DFT results

Formula, Symmetry, Method, Shear elastic modulus [GPa], Young's modulus [GPa]
stannite-type copper magnesium tin sulfide, -, DFT (r2SCAN), 26, 71
SrPtAl3, I4mm, DFT (r2SCAN), 41, 105
orthorhombic KCu2TaSe4, No. 40, r²SCAN+rVV10, 12, 32
KZnSb, P63/mmc, r²SCAN+rVV10, 22, 54
Cs2LiLuI6, Fm-3m, r²SCAN+rVV10, 10, 26